Calculated properties

HfO₂ (amorphous, 6.7 surface OH per nm²), C atom (in a molecule with no bond to the surface; bonded to 3 C and Ru; one of 2 alike) of intact adsorbed Ru(EtCp)2, areal coverage of 0.84 per square nanometer by r²SCAN on r²SCAN+rVV10 geometries (remark: one small patch, and a learned potential made the glass) → Bader charge of C (ground state) -0.05 e, Bader charge of C (with the core hole, counting its charge) -1.19 e, adsorbate's gain of Bader electrons with the core hole (which overstates the charge transfer) 0.07
hydroxylated (0001) surface of α-Al₂O₃ with a bridging OH density of 15.3 nm⁻², C atom (in C12H29N3Ta; bonded to 2 H, N and C; one of 4 alike) of the adsorbed product of the step O-H* + Ta(NtBu)(NEt2)3 → O-Ta(NtBu)(NEt2)2* + HNEt2, areal coverage of 0.73 per square nanometer by r²SCAN on r²SCAN+rVV10 geometries (remark: the product may have lower forms) → Bader charge of C (ground state) 0.39 e, Bader charge of C (with the core hole, counting its charge) -0.72 e, adsorbate's gain of Bader electrons with the core hole (which overstates the charge transfer) 0.11, range of the initial-state C 1s shifts over the like atoms (highest less lowest) 0.32 eV
low-cristobalite SiO₂ (101) facet terminated by single silanols at 4.9/nm², C atom (in a molecule with no bond to the surface; bonded to O and Ru; one of 2 alike) of intact adsorbed RuCpEt(CO)2, areal coverage of 0.61 per square nanometer by r²SCAN on r²SCAN+rVV10 geometries → Bader charge of C (ground state) 0.96 e, Bader charge of C (with the core hole, counting its charge) 0.36 e, adsorbate's gain of Bader electrons with the core hole (which overstates the charge transfer) 0.06, range of the initial-state C 1s shifts over the like atoms (highest less lowest) 0.14 eV
pristine ruthenium (0001) substrate, C atom (bonded to 3 H and Zn; one of 2 alike) of intact adsorbed ZnMe2, areal coverage of 0.99 per square nanometer by r²SCAN on r²SCAN+rVV10 geometries (remark: at best metastable, as a reacted form is lower) → Bader charge of C (ground state) -0.41 e, Bader charge of C (with the core hole, counting its charge) -1.23 e, adsorbate's gain of Bader electrons with the core hole (which overstates the charge transfer) 0.56